Computed values

| crystal | space group | theory | result |
|---|---|---|---|
| ErCeSe3 | Cmcm | r²SCAN+rVV10 | electron density of states mass 0.40 m_e; effective density of conduction states at 300 K 6.4e+18 per cm³; distance to the next conduction band of its spin 0.48 eV; distance to the conduction bottom of the other spin 0.11 eV; hole mass 8.7 m_e; hole density of states mass 4.2 m_e |
| CuLi3B3O7 | P-1 | DFT-r2SCAN | electron density of states mass 27 m_e; effective density of conduction states at 300 K 3.5e+21 per cm³; distance to the next conduction band of its spin 0.00 eV; hole mass 31 m_e; hole density of states mass 16 m_e; effective density of valence states at 300 K 1.5e+21 per cm³ |
| ZnCuKS2 | Cmme | DFT-r2SCAN | electron density of states mass 0.46 m_e; effective density of conduction states at 300 K 7.7e+18 per cm³; distance to the next conduction band 0.14 eV; hole mass 1.5 m_e; hole density of states mass 2.7 m_e; effective density of valence states at 300 K 1.1e+20 per cm³ |
| Sc2Se3 | P-1 | DFT-r2SCAN | electron density of states mass 3.3 m_e; effective density of conduction states at 300 K 1.5e+20 per cm³; distance to the next conduction band 0.09 eV; hole mass 0.55 m_e; hole density of states mass 0.85 m_e; effective density of valence states at 300 K 2e+19 per cm³ |
| Cr2BaH6 | Cmmm | DFT-r2SCAN | electron density of states mass 1.1 m_e; effective density of conduction states at 300 K 2.9e+19 per cm³; distance to the next conduction band of its spin 0.58 eV; hole mass 1.1 m_e; hole density of states mass 1.1 m_e; effective density of valence states at 300 K 3e+19 per cm³ |
| MgSb2S4 | C2/m | r²SCAN+rVV10 | electron density of states mass 0.44 m_e; effective density of conduction states at 300 K 7.2e+18 per cm³; distance to the next conduction band 1.11 eV; hole mass 0.91 m_e; hole density of states mass 1.1 m_e; effective density of valence states at 300 K 2.9e+19 per cm³ |
| PuPtBr6 | C2/m | r²SCAN+rVV10 | electron density of states mass 9.0 m_e; effective density of conduction states at 300 K 6.8e+20 per cm³; distance to the next conduction band of its spin 0.10 eV; hole mass 1.9 m_e; hole density of states mass 13 m_e; effective density of valence states at 300 K 1.1e+21 per cm³ |
| Zn3NaRbO4 | Cm | DFT-r2SCAN | electron density of states mass 0.30 m_e; effective density of conduction states at 300 K 4e+18 per cm³; distance to the next conduction band 3.91 eV; hole mass 3.1 m_e; hole density of states mass 4.8 m_e; effective density of valence states at 300 K 2.7e+20 per cm³ |
| MnNaO2 | Pmmn | r²SCAN+U | electron density of states mass 3.4 m_e; effective density of conduction states at 300 K 1.6e+20 per cm³; distance to the next conduction band of its spin 0.11 eV; hole mass 1.1 m_e; hole density of states mass 3.4 m_e; effective density of valence states at 300 K 1.6e+20 per cm³ |
| CoAgF3 | R-3c | r²SCAN+U | electron density of states mass 0.48 m_e; effective density of conduction states at 300 K 8.3e+18 per cm³; distance to the next conduction band of its spin 1.74 eV; hole mass 6.8 m_e; hole density of states mass 12 m_e; effective density of valence states at 300 K 1e+21 per cm³ |
| Cs3KV2Br9 | C2/m | r²SCAN+U+rVV10 | electron density of states mass 11 m_e; effective density of conduction states at 300 K 8.8e+20 per cm³; distance to the next conduction band of its spin 1.88 eV; hole mass 15 m_e; hole density of states mass 7.4 m_e; effective density of valence states at 300 K 5.1e+20 per cm³ |
| ErHoNa2S4 | P2/m | DFT-r2SCAN | electron density of states mass 1.3 m_e; effective density of conduction states at 300 K 3.6e+19 per cm³; distance to the next conduction band 0.00 eV; hole mass 0.96 m_e; hole density of states mass 1.9 m_e; effective density of valence states at 300 K 6.6e+19 per cm³ |
| TlBi2CrO6 | R3 | r²SCAN+U | electron density of states mass 0.96 m_e; effective density of conduction states at 300 K 2.4e+19 per cm³; distance to the next conduction band of its spin 1.74 eV; distance to the conduction bottom of the other spin 0.29 eV; hole mass 3.0 m_e; hole density of states mass 4.6 m_e |
| Mg2LiCs3Br8 | P-3m1 | r²SCAN+rVV10 | electron density of states mass 0.37 m_e; effective density of conduction states at 300 K 5.6e+18 per cm³; distance to the next conduction band 1.12 eV; hole mass 5.3 m_e; hole density of states mass 8.3 m_e; effective density of valence states at 300 K 6e+20 per cm³ |
| Fe2Ti3VP6O24 | P1 | r²SCAN+U | electron density of states mass 12 m_e; effective density of conduction states at 300 K 1.1e+21 per cm³; distance to the next conduction band of its spin 0.01 eV; distance to the conduction bottom of the other spin 0.15 eV; hole density of states mass 13 m_e; effective density of valence states at 300 K 1.2e+21 per cm³ |
| PaRb2I5Br | I4mm | r²SCAN+rVV10 | electron density of states mass 13 m_e; effective density of conduction states at 300 K 1.2e+21 per cm³; distance to the next conduction band of its spin 0.00 eV; hole density of states mass 20 m_e; effective density of valence states at 300 K 2.3e+21 per cm³; distance to the next valence band of its spin 1.46 eV |